Calculated properties

## amorphous mixed oxide of indium, gallium and zinc in the atomic proportions 2:3:1, O atom (bonded to 1 In, 2 Ga and 1 Zn; 3.53 Å from the defect) at interstitial H (charge -1; as a hydroxyl; nearest metals Ga at 2.5 Å, In at 2.7 Å, In at 2.8 Å, In at 3.0 Å and Ga at 3.0 Å)
LAK on r2SCAN geometries results
remark: such values missed their lab check; a learned potential made the glass; it may ionize in a larger cell; metals trap two of the electrons, and in HSE06 such forms are almost never as stable as charge +1
¹⁷O quadrupole coupling C_Q (eQV_zz/h): -3.25 MHz

## amorphous In-Ga oxide (In:Ga = 1:2), O atom (bonded to 1 In and 2 Ga; 3.85 Å from the defect) at an O vacancy (charge +2; the missing O was bonded to 1 In and 2 Ga; nearest metals Ga at 1.7 Å, Ga at 2.0 Å, In at 2.5 Å, Ga at 3.0 Å and Ga at 3.0 Å)
LAK on r2SCAN geometries results
remark: such values missed their lab check; a learned potential made the glass
¹⁷O quadrupole coupling C_Q (eQV_zz/h): 5.05 MHz

## amorphous GaZnO_x (Ga/Zn = 5/1), O atom (bonded to 3 Ga; 3.81 Å from the defect) at interstitial H (charge -1; as a hydroxyl; nearest metals Ga at 2.4 Å, Ga at 2.5 Å, Ga at 2.9 Å, Ga at 3.0 Å and Ga at 3.2 Å)
LAK on r2SCAN geometries results
remark: such values missed their lab check; a learned potential made the glass; metals trap two of the electrons; includes a lasting rearrangement of the glass
¹⁷O quadrupole coupling C_Q (eQV_zz/h): 4.63 MHz

## amorphous In-Zn oxide (In:Zn = 2:1), O atom (bonded to 3 In; to 3 In and 1 Zn without the defect; 2.39 Å from the defect) at interstitial H (charge -1; as H on metal; nearest metals In at 1.7 Å, Zn at 1.8 Å, In at 2.1 Å, In at 3.3 Å and In at 3.4 Å)
LAK on r2SCAN geometries results
remark: such values missed their lab check; a learned potential made the glass; usually not the lowest form at this charge
¹⁷O quadrupole coupling C_Q (eQV_zz/h): 5.24 MHz

## am-Ga2O3, O atom (bonded to 3 Ga; 1.85 Å from the defect) at an O vacancy (charge +2; the missing O was bonded to 3 Ga; nearest metals Ga at 1.6 Å, Ga at 2.5 Å, Ga at 2.7 Å, Ga at 3.2 Å and Ga at 3.3 Å)
r²SCAN results
remark: such values missed their lab check; a learned potential made the glass
¹⁷O quadrupole coupling C_Q (eQV_zz/h): 7.77 MHz
asymmetry η_Q of the quadrupole coupling tensor: 0.38

## amorphous mixed oxide of indium, gallium and zinc in the atomic proportions 5:1:3, O atom (bonded to 1 Ga and 3 Zn; 2.57 Å from the defect) at interstitial H (charge -1; as H on metal; nearest metals Zn at 1.7 Å, In at 1.9 Å, Zn at 2.5 Å, Ga at 2.9 Å and In at 3.2 Å)
LAK on r2SCAN geometries results
remark: such values missed their lab check; a learned potential made the glass; usually not the lowest form at this charge
¹⁷O quadrupole coupling C_Q (eQV_zz/h): 2.26 MHz

## amorphous InGaO_x (In/Ga = 2/1), O atom (bonded to 3 In and 1 Ga; 3.64 Å from the defect) at interstitial H (charge -1; as H on metal; nearest metals Ga at 1.7 Å, In at 2.2 Å, In at 2.8 Å, Ga at 2.9 Å and Ga at 3.1 Å)
LAK on r2SCAN geometries results
remark: such values missed their lab check; a learned potential made the glass; the structure isn't a minimum in HSE06; usually not the lowest form at this charge
¹⁷O quadrupole coupling C_Q (eQV_zz/h): -3.26 MHz

## amorphous GaZnO_x (Ga/Zn = 1/1), O atom (neighbours Ga at 1.81 Å (which has 4 O), Zn at 1.87 Å (4 O), Zn at 2.07 Å (5 O); 2.63 Å from the defect) at an O vacancy (charge +2; the missing O was bonded to 2 Ga and 2 Zn; nearest metals Ga at 2.2 Å, Zn at 2.4 Å, Zn at 2.5 Å, Ga at 2.6 Å and Ga at 3.2 Å)
LAK on r2SCAN geometries results
remark: such values missed their lab check; a learned potential made the glass
¹⁷O quadrupole coupling C_Q (eQV_zz/h): 4.40 MHz
asymmetry η_Q of the quadrupole coupling tensor: 0.31